DFT results

* C6Ge2Hf3Sc6 (C2/m, #12): DFT-r2SCAN net magnetic moment 0.00 μB per atom
* Mn2FeRh3 (P-3m1): DFT-r2SCAN net magnetic moment 2.21 μB per atom
* Tb4Y6Te15 (C2/m): r²SCAN+D4 (remark: 4f moments left out) net magnetic moment 0.00 μB per atom
* HfLu2S6Sn (R3, #146): r²SCAN+rVV10 net magnetic moment 0.00 μB per atom